With r²SCAN+rVV10, we obtain for a surface Ti atom (bonded to 5 O, and to Cl of the adsorbate; 0.8 Å below the adsorbate-free surface's top heavy atom) beside intact adsorbed HCl on TiO2(101) (anatase, clean surface) (surface coverage 0.86 nm⁻²) a length of the shortest titanium–oxygen bond of 1.81 Å, a longest Ti–O bond length of 2.05 Å and a titanium–chlorine bond distance to the adsorbate of 2.85 Å.